DFT results

GFN1-xTB (tight binding) gives hcp metallic silver in P6_3/mmc (+1% (11-20) biaxial strain) an energy difference ΔE with respect to the unstrained lattice of 1.708 meV atom⁻¹ and an average of the two in-plane principal stresses (tension taken as positive) of 1.454 GPa.
GGA-PBEsol predicts that HfBC in P6_3/mmc has an electronic density of states near the Fermi level (within about 0.2 eV) of 0.374 states/eV per atom, a Hill-averaged shear modulus G_H of 188.3 GPa, a Hill-averaged Young's modulus of 458.8 GPa, an elastic stiffness constant C11 of 611.4 GPa, an elastic stiffness constant C12 of 126.3 GPa and an elastic stiffness constant C13 of 165.8 GPa.
PET-MAD-S 1.6 (machine-learned potential) predicts that Cd2HgSSe2 in Cmc2_1 has an incompressibility of 51 GPa.
HSE predicts that Ba2OPo in P4/nmm has a Debye temperature Θ_D from the average sound velocity of 166.9 K.
MACE-MPA-0 (machine-learned potential) predicts that zirconium platinum germanide (ZrPtGe2) in P4/nmm has a formation energy of -0.65 eV atom⁻¹.
LDA predicts that HgPbTeSe in Pmm2 (remark: doubtful: it includes the strain energy of another functional's geometry) has a HgPbSe2–HgPbTe2 mixing energy (P-4m2 endmembers as reference) of -0.742 meV atom⁻¹.
GGA-PBEsol predicts that rock salt strontium monoxide (+1.6% (001) biaxial strain) has an energy difference ΔE with respect to the unstrained lattice of 5.025 meV atom⁻¹ and an average of the two in-plane principal stresses (tension taken as positive) of 2.991 GPa.
rMS-RPBEl gives intermetallic CaPt3Al2 in P6/mmm an atomic volume of 17.7 A^3/atom.
HSE predicts that K3F2Br in Immm has a CBM effective mass of 0.47 m_e.
r²SCAN gives barium zirconium platinum oxide (Ba2ZrPtO6) in Fm-3m a formation energy of -2.69 eV atom⁻¹.
GGA-PBEsol gives Ti2CSi in Pmn21 an atomic volume of 12.0 A^3/atom.
GGA-PBEsol gives barium indium oxide (Ba3In2O6) in I4/mmm (shear strain of +4.5% between the [110] and [001] directions) an energy difference ΔE with respect to the unstrained lattice of 4.169 meV atom⁻¹ and a shear stress of 1.742 GPa.
DD-RSH-CAM gives potassium sodium vanadium oxide (K2NaVO8) in I-42m a computed band-gap energy of 6.11 eV.
GGA-PBEsol gives monoclinic gallium sesquioxide an incompressibility of 169 GPa. When it is measured, the bulk modulus is 202 GPa (β).
BLYP gives molybdenum gallium carbide (Mo2GaC) in P-6m2 a formation energy of -0.04 eV atom⁻¹.
HISS gives intermetallic Pt2Al3 in R-3m a computed band-gap energy of 0.00 eV.
HSE gives sodium gold carbide (NaAuC2) in P4/mmm a density ρ of 5.393 g/cm3, a mean NN distance of 1.804 Å, an a-axis length of 3.797 Å, a lattice parameter c of 5.212 Å and an average nearest-neighbor distance at the 8-coordinate Na site of 2.755 Å.
r²SCAN predicts that intermetallic LaSc2Mg3 in P4/mmm has a density ρ of 3.234 g/cm3, a mean NN distance of 3.177 Å, an a-axis length of 3.564 Å, a lattice parameter c of 12.20 Å and a mean radius of the first coordination shell around the magnesium site of 3.384 Å.
PET-MAD-S 1.6 (machine-learned potential) predicts that scandium bismuth sulfide (ScBiS2) in P1 (remark: doubtful) has a Hill-averaged shear modulus G_H of 15.83 GPa, a Hill-averaged Young's modulus of 41.63 GPa, a ν (Hill average) of 0.315, an isotropic aggregate V_P of 3.380 km s⁻¹, a transverse elastic wave velocity in the polycrystal of 1.758 km s⁻¹ and a Debye temperature Θ_D from the average sound velocity of 198.3 K.
WC predicts that ordered Si0.5Ge0.5 in P4_322 (uniaxial [001] strain of +1.2%) has a computed band-gap energy of 0.43 eV. When Si0.5Ge0.5 (alloy, amorphous) is measured, the optical gap is 1.43 eV (film, hydrogenated a-Si,Ge:H, about 50 at.% Ge, magnetron sputtered, Tauc plot).
r²SCAN predicts that Ga2Al2As3Sb in C2 (-1% biaxial strain in the (001) plane) has an energy difference ΔE with respect to the unstrained lattice of 2.037 meV atom⁻¹ and an average of the two in-plane principal stresses (tension taken as positive) of -1.357 GPa.
mBEEF gives cesium palladium selenide (Cs2PdSe2) in Immm an atomic volume of 33.8 A^3/atom.
GGA-PBEsol gives InB5P6 in R3 an atomic volume of 13.4 A^3/atom.
r2SCAN+SOC predicts that ScAu4Sn in P6/mmm (on the lattice of YAu4Sn) has an electronic density of states near the Fermi level (within about 0.2 eV) of 0.436 states/eV per atom.
TM predicts that Y3Ni2CuAl3 in P-62m (remark: doubtful: it includes the strain energy of another functional's geometry) has a formation energy of -0.50 eV atom⁻¹.
optPBE-vdW gives Ga2BNP2 in Cm an atomic volume of 14.6 A^3/atom.
MACE-MPA-0+D3(BJ) (machine-learned potential) gives Be2Zn3S4Se in I-4m2 a formation energy of -0.89 eV atom⁻¹.
rev-vdW-DF2 gives InS (indium(II) sulfide) in R-3m (-2% (0001) biaxial strain) an energy difference ΔE with respect to the unstrained lattice of 6.199 meV atom⁻¹ and an average of the two in-plane principal stresses (tension taken as positive) of -1.859 GPa.
PET-OMAD-S (machine-learned potential) predicts that Hf2TiN3 in Immm has a lowest q = 0 optical phonon frequency ν_opt (minus sign if imaginary) of 135.7 1/cm.
PBEsol0 gives ordered In0.2Ga0.4Al0.4Sb in I-4m2 (remark: without LO-TO splitting) a maximum zone-center phonon frequency (no LO-TO splitting) of 345 1/cm.
PET-OMat-S (machine-learned potential) gives Zr6CN5 in R32 (remark: without LO-TO splitting) a maximum zone-center phonon frequency (no LO-TO splitting) of 544 1/cm.
r²SCAN gives intermetallic Sr2Zn in I4/mcm an electronic density of states near the Fermi level (within about 0.2 eV) of 0.965 states/eV per atom, a directionally averaged bare plasma frequency of 3.436 eV, a free-carrier plasma energy in the ab plane of 3.365 eV, a c-axis unscreened plasma energy of 3.574 eV, a direction-averaged ρλ of 21.56 10⁻¹⁶ Ω m² and a (ρλ)_ab of 21.99 10⁻¹⁶ Ω m².